Ga2Al2PBi3 (space group Amm2) by DFT (r2SCAN) (remark: without LO-TO splitting) -> top zone-centre optical mode 366 cm-1
NbS3TaTe (space group P3m1, trigonal) by r2SCAN+D3(BJ) -> volume per atom 21 Å3/atom